DFT results

formula  space group  case  method  remark  result
ZrN  Fm-3m  dissolved Zn, chemical potentials bounded by the elemental phases or spontaneous vacancy formation, competing compounds not considered  r2SCAN  this method missed its lab check  equilibrium Ea for N-vacancy-assisted diffusion from the ground-state site, Zr-rich 2.96 eV; Q (V_N mechanism, equilibrium, N-rich, from the most stable site) 9.48 eV
TiN  Fm-3m  dissolved Mn, rich limits set by the pure elements or spontaneous vacancies, ignoring other compounds  RPBE on r2SCAN geometries  the same calculation in r2SCAN missed its lab check  equilibrium Ea for N-vacancy-assisted diffusion from the ground-state site, Ti-rich 4.66 eV; Q (V_N mechanism, equilibrium, N-rich, from the most stable site) 9.95 eV
NbN  P-6m2  dissolved Al, chemical potentials bounded by the elemental phases or spontaneous vacancy formation, competing compounds not considered  r2SCAN  this method missed its lab check; this route is in doubt  equilibrium Ea for N-vacancy-assisted diffusion from the ground-state site, Nb-rich 8.59 eV; Q (V_N mechanism, equilibrium, N-rich, from the most stable site) 16.56 eV
TaN  P-6m2  dissolved Ru, chemical potentials bounded by the elemental phases or spontaneous vacancy formation, competing compounds not considered  r2SCAN  this method missed its lab check; may not be converged with the cell's size; this route is in doubt  equilibrium Ea for N-vacancy-assisted diffusion from the ground-state site, Ta-rich 8.80 eV; Q (V_N mechanism, equilibrium, N-rich, from the most stable site) 16.76 eV